First-principles data

When 4H-BaCrO3 (space group P63/mmc) is calculated with r2SCAN+U, the spin polarisation of the current along its most favourable direction is 0.0 %, the maximum altermagnetic spin splitting is 0.00 eV, the mean altermagnetic band splitting is 0.000 eV and the altermagnetic (AM) stabilisation energy ΔE = min(E_non-AM) − min(EAM) is -56.1 meV per magnetic atom. When MnSb4 (space group P21/c) is calculated with r2SCAN+rVV10, the spin polarisation of the current along its most favourable direction is 0.0 %, the maximum altermagnetic spin splitting is 0.00 eV, the mean altermagnetic band splitting is 0.000 eV and the altermagnetic (AM) stabilisation energy ΔE = min(E_non-AM) − min(EAM) is -74.0 meV per magnetic atom. We ran r2SCAN+U on FeO4VZn (space group Imma) and found that its spin polarisation of the current along its most favourable direction is 0.0 %, its maximum altermagnetic spin splitting is 0.00 eV and its mean altermagnetic band splitting is 0.000 eV. When AsFe2GeTi2 (space group Pmc21) is calculated with r2SCAN, the spin polarisation of the current along its most favourable direction is 15 %, the maximum altermagnetic spin splitting is 0.44 eV, the mean altermagnetic band splitting is 0.075 eV and the altermagnetic (AM) stabilisation energy ΔE = min(E_non-AM) − min(EAM) is 15.0 meV per magnetic atom. We ran r2SCAN on O4Ru (space group C2/c) and found that its spin polarisation of the current along its most favourable direction is 0.0 %, its maximum altermagnetic spin splitting is 0.00 eV and its mean altermagnetic band splitting is 0.000 eV. When CoCrO5P (space group Imma) is calculated with r2SCAN+U, the spin polarisation of the current along its most favourable direction is 0.0 %, the maximum altermagnetic spin splitting is 0.00 eV, the mean altermagnetic band splitting is 0.000 eV and the altermagnetic (AM) stabilisation energy ΔE = min(E_non-AM) − min(EAM) is -3.0 meV per magnetic atom. When Co4S5 (space group I-4) is calculated with r2SCAN, the spin polarisation of the current along its most favourable direction is 52 %, the maximum altermagnetic spin splitting is 0.29 eV, the mean altermagnetic band splitting is 0.082 eV and the altermagnetic (AM) stabilisation energy ΔE = min(E_non-AM) − min(EAM) is 18.2 meV per magnetic atom. We ran r2SCAN on FeGeTh (space group I41md) and found that its spin polarisation of the current along its most favourable direction is 47 %, its maximum altermagnetic spin splitting is 0.61 eV, its mean altermagnetic band splitting is 0.096 eV and its altermagnetic (AM) stabilisation energy ΔE = min(E_non-AM) − min(EAM) is 35.7 meV per magnetic atom. We ran r2SCAN on Cu3O4 (space group P21/c) and found that its spin polarisation of the current along its most favourable direction is 0.0 %, its maximum altermagnetic spin splitting is 0.00 eV and its mean altermagnetic band splitting is 0.000 eV. When Ca2LuO6Ru (space group P42/n) is calculated with r2SCAN, the spin polarisation of the current along its most favourable direction is 0.0 %, the maximum altermagnetic spin splitting is 0.00 eV, the mean altermagnetic band splitting is 0.000 eV and the altermagnetic (AM) stabilisation energy ΔE = min(E_non-AM) − min(EAM) is -0.5 meV per magnetic atom. We ran r2SCAN+U on BaMoO3 (space group P4/mmm) and found that its spin polarisation of the current along its most favourable direction is 0.0 %, its maximum altermagnetic spin splitting is 0.00 eV and its mean altermagnetic band splitting is 0.000 eV. We ran r2SCAN on Mn2CrVTe4 (space group C2/c) and found that its spin polarisation of the current along its most favourable direction is 0.0 %, its maximum altermagnetic spin splitting is 0.00 eV, its mean altermagnetic band splitting is 0.000 eV and its altermagnetic (AM) stabilisation energy ΔE = min(E_non-AM) − min(EAM) is -25.2 meV per magnetic atom. We ran r2SCAN+U on MnVO4 (space group Cc) and found that its spin polarisation of the current along its most favourable direction is 0.0 %, its maximum altermagnetic spin splitting is 0.00 eV, its mean altermagnetic band splitting is 0.000 eV and its altermagnetic (AM) stabilisation energy ΔE = min(E_non-AM) − min(EAM) is -48.9 meV per magnetic atom. We ran r2SCAN+U on Li2CoW2O8 (space group P-1) and found that its spin polarisation of the current along its most favourable direction is 0.0 %, its maximum altermagnetic spin splitting is 0.00 eV and its mean altermagnetic band splitting is 0.000 eV. When Dy2MnO7Sb (space group Imma) is calculated with r2SCAN+U, the spin polarisation of the current along its most favourable direction is 0.0 %, the maximum altermagnetic spin splitting is 0.00 eV, the mean altermagnetic band splitting is 0.000 eV and the altermagnetic (AM) stabilisation energy ΔE = min(E_non-AM) − min(EAM) is -21.2 meV per magnetic atom. When CuHgO2 (space group P21/c) is calculated with r2SCAN, the spin polarisation of the current along its most favourable direction is 0.0 %, the maximum altermagnetic spin splitting is 0.00 eV, the mean altermagnetic band splitting is 0.000 eV and the altermagnetic (AM) stabilisation energy ΔE = min(E_non-AM) − min(EAM) is -5.3 meV per magnetic atom. We ran r2SCAN+U on FeSnO3(OH) (space group Pmc21) and found that its spin polarisation of the current along its most favourable direction is 0.0 %, its maximum altermagnetic spin splitting is 0.00 eV, its mean altermagnetic band splitting is 0.000 eV and its altermagnetic (AM) stabilisation energy ΔE = min(E_non-AM) − min(EAM) is -10.5 meV per magnetic atom. When Cl6LiSc2 (space group P42/mnm) is calculated with r2SCAN, the spin polarisation of the current along its most favourable direction is 0.0 %, the maximum altermagnetic spin splitting is 0.00 eV, the mean altermagnetic band splitting is 0.000 eV and the altermagnetic (AM) stabilisation energy ΔE = min(E_non-AM) − min(EAM) is -1.6 meV per magnetic atom. When FeO (space group Cccm) is calculated with r2SCAN+U, the spin polarisation of the current along its most favourable direction is 0.0 %, the maximum altermagnetic spin splitting is 0.00 eV, the mean altermagnetic band splitting is 0.000 eV and the altermagnetic (AM) stabilisation energy ΔE = min(E_non-AM) − min(EAM) is -49.3 meV per magnetic atom. We ran r2SCAN on beta-MnO2 and found that its spin polarisation of the current along its most favourable direction is 0.0 %, its maximum altermagnetic spin splitting is 0.00 eV, its mean altermagnetic band splitting is 0.000 eV and its altermagnetic (AM) stabilisation energy ΔE = min(E_non-AM) − min(EAM) is -2.4 meV per magnetic atom. We ran r2SCAN+U+rVV10 on Br2ClMo (space group C2/c) and found that its spin polarisation of the current along its most favourable direction is 0.0 %, its maximum altermagnetic spin splitting is 0.00 eV, its mean altermagnetic band splitting is 0.000 eV and its altermagnetic (AM) stabilisation energy ΔE = min(E_non-AM) − min(EAM) is -11.0 meV per magnetic atom. We ran r2SCAN on CuHMoNaO5 (space group Pnma) and found that its spin polarisation of the current along its most favourable direction is 0.0 %, its maximum altermagnetic spin splitting is 0.00 eV, its mean altermagnetic band splitting is 0.000 eV and its altermagnetic (AM) stabilisation energy ΔE = min(E_non-AM) − min(EAM) is -3.9 meV per magnetic atom. We ran r2SCAN on O5PRu (space group C2/c) and found that its spin polarisation of the current along its most favourable direction is 0.0 %, its maximum altermagnetic spin splitting is 0.00 eV, its mean altermagnetic band splitting is 0.000 eV and its altermagnetic (AM) stabilisation energy ΔE = min(E_non-AM) − min(EAM) is -30.8 meV per magnetic atom. When Ba4Fe2Mn2O9 (space group C2) is calculated with r2SCAN, the spin polarisation of the current along its most favourable direction is 0.0 %, the maximum altermagnetic spin splitting is 0.00 eV, the mean altermagnetic band splitting is 0.000 eV and the altermagnetic (AM) stabilisation energy ΔE = min(E_non-AM) − min(EAM) is -17.0 meV per magnetic atom.